Computed values

N at a vacancy of Pt near Pt on Al's site in cubic PtAl2 in Fm-3m was studied in RPBE (remark: not checked against measurements), where its formation energy relative to that of interstitial N next to a vacancy of Al equals -0.41 eV.